DFT results

With PBE, we obtain for HfWSe₄ in Pc, no. 7 an enthalpy of formation of -0.52 eV atom⁻¹.
Calculations on LaAl2ScO6 in P3m1 with WC yield an enthalpy of formation of -3.02 eV atom⁻¹.